DFT results

| Formula | Symmetry | System | Theory | Remark | Result | experiment |
|---|---|---|---|---|---|---|
| rhombohedral BaTiO3 | - | uniaxial strain ε = +0.5% along [11-20] | GLLB-SC | - | calculated band gap 4.3 eV | unstrained BaTiO3 (tetragonal, P4mm): band gap 3.3 eV |
| Ir4Bi4Se3S | R3 | - | PET-MAD-S 1.6 (machine-learned potential) | - | Hill shear modulus 74.70 GPa; isotropic Young's modulus in the Voigt–Reuss–Hill (VRH) scheme 187.0 GPa; highest Gamma-point phonon wavenumber of the calculated cell 283.3 1/cm; energy relative to the composition-weighted average of IrBiSe and IrBiS in their P213 forms 7.404 meV/atom; Voigt-Reuss-Hill Poisson ratio ν_VRH 0.252; polycrystalline P-wave velocity 4.266 km/s | - |
| Zn3S2Se | P63mc | - | r²SCAN | without LO-TO splitting | highest Γ-point phonon frequency 338 1/cm | - |
| SrCa2Te3 | P-3m1 | - | PBEsol+SOC | - | directional harmonic mean hole mass ⟨1/mh*⟩⁻¹ 0.280 m_e | - |
| BiGaS3 | P21/m | - | r²SCAN | - | ρ_calc 4.672 g/cm³; average nearest-neighbor distance 2.382 Å; cell length a 5.612 Å; b-axis lattice constant 3.898 Å; unit-cell parameter c 12.36 Å; lattice parameter β (conventional cell) 99.86 degrees | - |
| Ta5Cr | P4/mmm | - | MACE-MPA-0 (machine-learned potential) | - | frequency of the lowest Γ-point optical mode (negative values denote imaginary frequencies) 54.15 1/cm | - |
| Ta2Si | I4/mcm | - | WC | - | density of states N(E) averaged over approximately EF ± 0.2 eV 0.560 states/eV per atom | - |
| ZrPd6Pt2 | Immm | - | r2SCAN+SOC | - | mean atomic volume 15 Å³ per atom | - |
| Cd3SSeTe | Cm | - | HSE | doubtful | directional harmonic mean hole mass ⟨1/mh*⟩⁻¹ 0.284 m_e | - |
| Au3Ag2 | C2/m | at p = 8 GPa | HSE | - | mean atomic volume 17 Å³ per atom | - |
| TiAu4 | I4/m | - | BEEF-vdW | - | density of states N(E) averaged over approximately EF ± 0.4 eV 0.846 states/eV per atom | - |
| Nb4Au3 | P6/mmm | on the lattice of Nb4Cu3 | vdW-DF-cx | doubtful | density of states N(E) averaged over approximately EF ± 0.2 eV 0.757 states/eV per atom | - |
| CaPb2WO6 | C2/m | - | HSE | - | mean atomic volume 14 Å³ per atom | - |
| TaRuPtCu | Pmmm | - | r²SCAN | - | mean atomic volume 14 Å³ per atom | - |
| delta-AuSn | P63/mmc | - | GGA-PBEsol | - | density of states N(E) averaged over approximately EF ± 0.2 eV 0.328 states/eV per atom; Fermi velocity averaged over the Fermi surface 11.51 10⁵ m/s; polarization-averaged intraband plasma energy 7.385 eV; free-carrier plasma energy in the ab plane 7.612 eV; Drude plasma frequency for light polarized along c 6.909 eV; direction-averaged ρλ 10.83 10⁻¹⁶ Ω m² | - |
| Fe3Al | Fm-3m | ε_biax = +1.2% in the (111) plane | MEAM (force field) | - | E_strain 3.423 meV/atom; ⟨σ∥⟩ (tension positive) 3.753 GPa | - |